Simulation summary

| Crystal | Space group | Functional | Result |
|---|---|---|---|
| Sc4RhPd5 | C2/m | r²SCAN | Sc 3d partial density of states at the Fermi level per eV per Sc atom 0.56; Rh 4d partial density of states at the Fermi level per eV per Rh atom 0.31; Pd 4d partial density of states at the Fermi level per eV per Pd atom 0.13 |
| Sr5Ti2N6 | C2/c | r2SCAN shifted to the HSE06 gap | n (λ = 589 nm, E at 13° to c) 2.41; refractive index at 589 nm for light polarized along b 2.44; refractive index at 589 nm in a direction 25° from the a axis 2.45 |